compound  symmetry  system  functional  result
hexagonal TaMoS<sub>2</sub>Se<sub>2</sub>  P-6m2  +2.4% biaxial strain in the (0001) plane  r2SCAN+D3(BJ)  mean atomic volume 20.7 A^3/atom
PbO  -  sheet, -1.2% uniaxial strain in its plane, at right angles to a shortest lattice vector  GLLB-SC  theoretical E<sub>gap</sub> 4.96 eV